Calculated properties

## m-hafnium oxide, carbon-strontium pair (C$_\text{O}$–Sr$_\text{Hf}$), charge -1, spin 1/2, on the O site with 3 Hf at a mean 2.08 Å, about C1 symmetry, nucleus: O with 3 Hf at 2.04 to 2.15 Å, 2.71 Å from the atom with the most spin
r2SCAN on HSE06 geometries results
remark: the sign means little, as η is near 1
quadrupole coupling eQVzz/h of ¹⁷O: 0.57 MHz

## alpha-quartz silica, technetium-on-silicon substitution, total magnetization (μB): 3 for q = -2, 4 for q = -3, metastable minimum for q = -2
DD-r2SCAN + one-dimensional multiphonon theory with HSE06 coupling results
remark: an unsure charge correction; the repulsion is overstated; such values missed their lab check badly, and real capture can be far faster
direct multiphonon capture cross-section at 300 K (electron capture at charge -2): 8e-23 cm²